CuNiS2 (space group Pmn21)
functional: r²SCAN
d<sub>NN</sub>(Cu–S): 2.23 angstrom
d<sub>NN</sub>(Ni–S): 2.23 angstrom

LaNdCu2O2S2 (space group P4mm)
functional: r²SCAN
basal-plane hole effective mass: 0.90 mₑ
m<sub>h</sub>* (∥ c): 5.0 mₑ

Y<sub>5</sub>Cu<sub>2</sub>Sn (space group I4/mcm)
functional: r²SCAN
electron count per formula unit in the interstitial region: 0.24

C19H16ClNO2 (space group P-1)
functional: r²SCAN+rVV10
electron effective mass m*: 14.00 mₑ

ZrNb<sub>2</sub>Al<sub>2</sub> (space group P4/mbm)
functional: r²SCAN
mean atomic volume: 18 Å³ per atom

BiMgFe2O6 (space group R3)
functional: r²SCAN+U
electron occupation of the 2p subshell per oxygen atom: 5.1
E<sub>F</sub>-referenced center of mass of the occupied O 2p partial DOS: -3.44 eV

Pd<sub>2</sub>Ag<sub>4</sub>Au<sub>3</sub> (space group C2/m)
functional: r²SCAN
mean Pd Bader volume: 16.1 Å3
mean Ag Bader volume: 15.7 Å3
mean Au Bader volume: 18.6 Å3

Li2MgGeCl6 (space group R3)
functional: r²SCAN shifted to the HSE06 gap
refractive index in the long-wavelength limit: 1.90
high-frequency dielectric constant: 3.62
index of refraction at 589 nm: 1.96
birefringence in the long-wavelength limit: 0.006
birefringence Δn at 589 nm: 0.006
V-number: 24

ZrCrFe (space group Amm2)
functional: r²SCAN
saturation magnetisation μ_0M_s: 0.21 T
spin polarization ratio at the Fermi level: 5 %

FeRu<sub>2</sub>(CO)<sub>6</sub>Cl<sub>6</sub>·3H<sub>2</sub>O (space group P-1), recoil-free γ-ray resonance absorption by ruthenium-99
functional: r²SCAN+rVV10
mean isomer shift δ with respect to metallic ruthenium: -0.09 mm/s

RbPBr3 (space group P-1)
functional: r²SCAN+rVV10
hole effective mass at 17 degrees from the crystallographic c direction: 1.6 mₑ
hole effective mass at 8 degrees from the crystallographic a direction: 3.9 mₑ
effective hole mass at 2 degrees from the direction perpendicular to the a–c plane: 36 mₑ

C<sub>26</sub>H<sub>22</sub>MnN<sub>12</sub> (space group P-1)
functional: r²SCAN+rVV10
ΔE to next VB (same spin): 0.16 eV
absolute VBM↑–VBM↓ separation: 1.39 eV